First-principles data

At the r2SCAN with HSE06 band edges level, CdZnTe2(110) covered by NbO (remark: this method failed its lab check) shows a Schottky barrier to the conduction band of 0.52 eV and a Schottky barrier to the valence band of 0.96 eV. At the r2SCAN+rVV10 with HSE06 band edges level, Pmmn TaNi3(001) on P63/mmc MoSe2(0001) (remark: this method failed a lab check: a barrier's change between two metals on one substrate) shows a Schottky barrier to the conduction band of 0.59 eV and a Schottky barrier to the valence band of 0.81 eV.